First-principles data

* oxygen vacancy with incorporated sulfur near the interface between amorphous SiO2 and the amorphous InGaZnO4 beneath it, z = 3.3 Å into amorphous InGaZnO4, with z = 0 at interface 1: TASK (remark: one site in one model; the glass itself may hold the carrier; the passivant doesn't stay bonded at the defect; includes a wider rearrangement of the stack; an unsure charge correction; the same calculation in HSE06 missed its lab check) (+6/0) charge transition level above the a-InGaZnO4 VBM 1.52 eV